- BaCe4O6 (Cmcm): PBEsol shear modulus G 59 GPa, elastic modulus (E) 153 GPa